Within HSE, the point defect $\mathrm{H_{i}}^{×}$ in intermetallic NbRuPt$_{2}$ (P4/mmm, No. 123) (32-atom supercell, elemental reference states) (remark: doubtful: it includes the strain energy of another functional's geometry) is found to have a defect formation energy of 0.54 eV.
Within GGA-PBEsol, the point defect $\mathrm{V_{Si}}^{×}$ (next to 1 Mo, 1 Nb, 5 Si and 3 W) in niobium tungsten molybdenum silicide (Nb$_{2}$WMoSi$_{8}$) (Cmm2, No. 35) (36-atom supercell, elemental reference states) is found to have a defect formation energy of 3.33 eV.
The point defect $\mathrm{Cd_{i}}^{×}$ in Cd$_{8}$S$_{7}$Se (R3m, No. 160) (48-atom supercell, elemental reference states) was studied in PET-OMat-S (machine-learned potential), where its defect formation energy equals 2.07 eV.
Within r²SCAN, the point defect $\mathrm{V_{C}}^{×}$ in magnesium yttrium carbide (MgY$_{3}$C) (Pm$\bar{3}$m, No. 221) (40-atom supercell, elemental reference states) is found to have a defect formation energy of 1.21 eV.
Within HSE, the point defect $\mathrm{V_{Ge}}^{×}$ (5-fold site) in barium platinum nickel germanide (Ba$_{2}$Pt$_{4}$NiGe$_{3}$) (P$\bar{4}$m2, No. 115) (30-atom supercell, elemental reference states) (remark: doubtful: it includes the strain energy of another functional's geometry) is found to have a defect formation energy of 1.28 eV.
A neutral Ir vacancy in CaNb2Ir2 (I4/mmm) (25-atom cell, from the pure elements) was studied in r²SCAN, where its defect formation energy equals 4.61 eV.
A neutral Al-on-Ni antisite in CoNi2CuAl4 (R-3m) (32-atom cell, from the pure elements) was studied in r²SCAN+rVV10, where its defect formation energy equals 2.05 eV.
The point defect $\mathrm{V_{Ga}}^{×}$ (site 3 of 4) in indium gallium phosphide (InGa$_{7}$P$_{8}$) (Amm2, No. 38) (32-atom supercell, elemental reference states) was studied in PET-MAD-S 1.6 (machine-learned potential), where its defect formation energy equals 4.59 eV.
A neutral O vacancy in CaSeO4 (I41/a) (24-atom cell, from the pure elements) was studied in GGA-PBEsol, where its defect formation energy equals 1.09 eV.
A neutral Ru vacancy (11-fold site) in ScRu6P4 (P-6m2) (33-atom cell, from the pure elements) was studied in MACE-MPA-0 (machine-learned potential), where its defect formation energy equals 1.38 eV.
The point defect $\mathrm{Ag_{Sc}}^{×}$ in intermetallic Sc$_{2}$IrAg (Fm$\bar{3}$m, No. 225) (32-atom supercell, elemental reference states) was studied in r²SCAN (remark: doubtful), where its defect formation energy equals 1.63 eV.
The point defect $\mathrm{Se_{S}}^{×}$ in IrLa$_{4}$SSe$_{2}$ (P2/m, No. 10) (32-atom supercell, elemental reference states) was studied in BLYP (remark: doubtful: it includes the strain energy of another functional's geometry), where its defect formation energy equals 0.56 eV.
Within optPBE-vdW, a neutral Sb vacancy (site 1 of 3) in In5SnSb3Te (P1) (30-atom cell, from the pure elements) (remark: doubtful: it includes the strain energy of another functional's geometry) is found to have a defect formation energy of 1.28 eV.
The point defect $\mathrm{V_{Sn}}^{×}$ (9-fold site) in intermetallic SrPdSn$_{3}$ (I4mm, No. 107) (25-atom supercell, elemental reference states) was studied in r²SCAN+SOC (remark: doubtful: it includes the strain energy of another functional's geometry), where its defect formation energy equals 1.20 eV.
A neutral Hf vacancy in HfZrVS6 (R3) (36-atom cell, from the pure elements) was studied in SevenNet-l3i5 (machine-learned potential) (remark: doubtful: it includes the strain energy of another functional's geometry), where its defect formation energy equals 6.82 eV.
Within r²SCAN+SOC, the point defect $\mathrm{V_{Ba}}^{×}$ in barium strontium germanide (BaSrGe$_{2}$) (Pmc2$_{1}$, No. 26) (32-atom supercell, elemental reference states) (remark: doubtful: it includes the strain energy of another functional's geometry) is found to have a defect formation energy of 2.13 eV.
The point defect $\mathrm{V_{In}}^{×}$ (site 4 of 5) in indium aluminum antimonide (In$_{5}$Al$_{3}$Sb$_{8}$) (Pm, No. 6) (32-atom supercell, elemental reference states) was studied in r²SCAN (remark: doubtful), where its defect formation energy equals 2.75 eV.
Within r²SCAN, the point defect $\mathrm{V_{Ti}}^{×}$ (site 4 of 4) in titanium selenide (Ti$_{3}$Se$_{5}$) (P$\bar{1}$, No. 2) (in the titanium-rich limit, using a cell of 32 atoms) is found to have a defect formation energy of 3.56 eV.
The point defect $\mathrm{V_{Au}}^{×}$ in intermetallic HfAu$_{2}$ (I4/mmm, No. 139) (in the hafnium-rich limit, using a cell of 27 atoms) was studied in r²SCAN, where its defect formation energy equals 0.49 eV.
The point defect $\mathrm{Ag_{Au}}^{×}$ (next to 8 Ag and 4 Au) in intermetallic Au$_{3}$Ag$_{2}$ (I4/mmm, No. 139) (in the silver-rich limit, using a cell of 25 atoms) was studied in r²SCAN, where its defect formation energy equals -0.03 eV.
The point defect $\mathrm{P_{i}}^{×}$ in strontium rhodium phosphide (SrRh$_{2}$P$_{2}$) (I4/mmm, No. 139) (25-atom supercell, elemental reference states) was studied in GGA-PBEsol, where its defect formation energy equals 1.46 eV.
Within PET-OMat-S (machine-learned potential), the point defect $\mathrm{V_{In}}^{×}$ (next to 3 As and 1 Sb) in AlAsInSb (Cm, No. 8) (32-atom supercell, elemental reference states) is found to have a defect formation energy of 2.70 eV.
Within PET-MAD-S 1.6+D3(BJ) (machine-learned potential), the point defect $\mathrm{V_{Sn}}^{×}$ (site 1 of 2) in magnesium tin zinc oxide (MgSn$_{3}$Zn$_{2}$O$_{6}$) (Pmm2, No. 25) (24-atom supercell, elemental reference states) is found to have a defect formation energy of 2.44 eV.
Within r²SCAN+SOC, the point defect $\mathrm{V_{Se}}^{×}$ in barium silver indium selenide (BaAg$_{2}$InSe$_{4}$) (I$\bar{4}$2m, No. 121) (32-atom supercell, elemental reference states) (remark: doubtful: it includes the strain energy of another functional's geometry) is found to have a defect formation energy of 1.11 eV.